First-principles data

We ran HSEsol on A15 Mo3Ir (under 5 GPa pressure) and found that its density of states within about 0.2 eV of the Fermi level is 0.792 states/eV per atom.